trigonal TlCdRhBr₆ (P312); PET-MAD-S 1.6 (machine-learned potential); C44: 6.86 GPa; Poisson's ratio from the Hill-averaged bulk and shear moduli: 0.338; longitudinal sound speed in the polycrystalline material: 2.303 km s⁻¹; polycrystalline transverse sound velocity: 1.139 km s⁻¹; elastic-constant Debye temperature TD: 118.5 K
L12 MnNi3 (Pm-3m), +1% uniaxial strain along [001]; PET-OMat-S (machine-learned potential); frequency of the lowest Γ-point optical mode (negative values denote imaginary frequencies): 207.4 cm-1
rhombohedral ordered Sn₀.₅Si₀.₁₂₅Ge₀.₃₇₅ (R3m); HSE (remark: without LO-TO splitting); highest phonon wavenumber at q = 0 (without LO–TO splitting): 353 cm-1
MnCu2Ga (Fm-3m); HSEsol (remark: without LO-TO splitting); highest phonon wavenumber at q = 0 (without LO–TO splitting): 227 cm-1